Computed values

crystal  space group  system  method  result
C₂O₅F₂  P4₁2₁2  -  r²SCAN+rVV10  total magnetic moment per atom 0.0 Bohr magnetons per atom
(211)-oriented VMo surface  Pm-3m  -  r²SCAN  γ_surf 3.1 J/m^2
WMoTe₄  Pmmn  -  r²SCAN+rVV10  modulus of rigidity (G) 31 GPa; modulus of elasticity 74 GPa
Li3Sr3MgGa5Al8N16  P1  -  r²SCAN  total magnetic moment per atom 0.0 Bohr magnetons per atom
TlBi₁₂O₂₀  I23  -  GGA-PBEsol  bulk modulus K 60 GPa
WO3  P21/c  (001) surface  r²SCAN+U+rVV10  γ_surf 0.6 J/m^2
(100)-oriented BiGa₂S₄ surface  P4/nnc  -  r²SCAN  γ_surf 0.3 J/m^2
Pt₂FeAl  P4/mmm  -  r²SCAN  maximum local magnetic moment 3.22 μB; μ0M 0.00 T; spin polarization ratio at the Fermi energy (absolute value) 0.00 %; energy of the lowest non-ferromagnetic order relative to the ferromagnetic state -80 meV per magnetic atom